Computed values

PET-OMAD-S (machine-learned potential) run on Cd4ZnSe3S2 [Cm] finished: shear modulus (Hill average) = 17.95 GPa, Young's modulus (Hill average) = 48.67 GPa, highest zone-centre vibration of the computed cell = 284.8 cm⁻¹, energy of mixing from Cd4ZnS5 and Cd4ZnSe5 in the Cm structure = 6.971 meV/atom, Poisson's ratio (Hill average) = 0.356, longitudinal speed of sound in a polycrystal = 3.882 km/s
PET-MAD-S 1.6 (machine-learned potential) run on Pt2Ti2GeSi [R3m, No. 160] finished: shear modulus (Hill average) = 68.69 GPa, Young's modulus (Hill average) = 181.4 GPa, elastic constant C11 = 269.6 GPa, elastic constant C12 = 122.9 GPa, elastic constant C13 = 112.2 GPa, elastic constant C33 = 281.1 GPa
PET-OMat-S (machine-learned potential) run on ScTaB2 [Pmn21] finished: shear modulus (Hill average) = 160.9 GPa, Young's modulus (Hill average) = 374.5 GPa
DFT (r2SCAN) run on InAlSc4N6 [Cmmm, No. 65] finished: shear modulus (Hill average) = 151.7 GPa, Young's modulus (Hill average) = 367.1 GPa, highest zone-centre vibration of the computed cell = 637.4 cm⁻¹
PET-MAD-S 1.6+D3(BJ) (machine-learned potential) run on Zn2Cd4TeS5 [C2, No. 5] finished: shear modulus (Hill average) = 19.34 GPa, Young's modulus (Hill average) = 52.50 GPa, highest zone-centre vibration of the computed cell = 308.3 cm⁻¹, energy of mixing from Cd2ZnTe3 and Cd2ZnS3 in the C2 structure = 21.15 meV/atom, Poisson's ratio (Hill average) = 0.357, longitudinal speed of sound in a polycrystal = 4.197 km/s
MACE-MPA-0 (machine-learned potential) run on ZnMg3Cd2O6 [P1, No. 1] finished: shear modulus (Hill average) = 31.31 GPa, Young's modulus (Hill average) = 84.64 GPa, highest zone-centre vibration of the computed cell = 520.9 cm⁻¹, energy of mixing from CdZn2O3 and CdMg2O3 in the R3 structure = -2.862 meV/atom, Poisson's ratio (Hill average) = 0.352, longitudinal speed of sound in a polycrystal = 5.433 km/s
DFT-PBEsol run on LuYLa2O6 [P3m1, No. 156] finished: shear modulus (Hill average) = 35.97 GPa, Young's modulus (Hill average) = 99.06 GPa, elastic constant C11 = 224.6 GPa, elastic constant C12 = 149.2 GPa, elastic constant C13 = 90.17 GPa
PET-OMat-S (machine-learned potential) run on Sn5Ge3Si2 [R3m, No. 160] finished: shear modulus (Hill average) = 25.90 GPa, Young's modulus (Hill average) = 65.41 GPa, elastic constant C11 = 81.96 GPa, elastic constant C12 = 28.59 GPa, elastic constant C13 = 24.70 GPa, elastic constant C33 = 94.31 GPa
MACE-MPA-0 (machine-learned potential) run on AuNi2 [C2/m, No. 12] finished: shear modulus (Hill average) = 52.17 GPa, Young's modulus (Hill average) = 140.9 GPa
DFT-PBEsol run on MgB2TiO6 [R-3, No. 148] finished: shear modulus (Hill average) = 89.29 GPa, Young's modulus (Hill average) = 224.2 GPa, elastic constant C11 = 350.5 GPa, elastic constant C12 = 103.0 GPa
SevenNet-l3i5+D3(BJ) (machine-learned potential) run on Cd3F2Br4 [I4/mmm, No. 139] finished: shear modulus (Hill average) = 9.66 GPa, Young's modulus (Hill average) = 26.10 GPa, elastic constant C11 = 43.10 GPa, elastic constant C12 = 22.75 GPa, elastic constant C13 = 11.56 GPa, elastic constant C33 = 89.98 GPa
PET-OMat-S (machine-learned potential) run on Ga2AlIn3N6 [C2/m, No. 12] finished: shear modulus (Hill average) = 85.60 GPa, Young's modulus (Hill average) = 221.4 GPa, highest zone-centre vibration of the computed cell = 545.4 cm⁻¹, energy of mixing from InAlN2 and InGaN2 in the R-3m structure = 3.665 meV/atom